Computed values

* cubic MoGe [P213], (001) face, t_film = 4.9 Å: DFT-PBE average DOS within approximately ±0.2 eV of the Fermi level 0.508 states/eV per atom
* TaSe2 [P63/mmc], sheet, 1 layer: PBE+D3(BJ) average DOS within approximately ±0.2 eV of the Fermi level 0.804 states/eV per atom
* orthorhombic TiLaSi2 [Pmn21], (100) face, t_film = 3.7 Å: DFT-PBEsol average DOS within approximately ±0.2 eV of the Fermi level 1.017 states/eV per atom
* orthorhombic NiPtGe2 [Pmn21], (010) face, t_film = 11.2 Å: RPBE average DOS within approximately ±0.2 eV of the Fermi level 0.371 states/eV per atom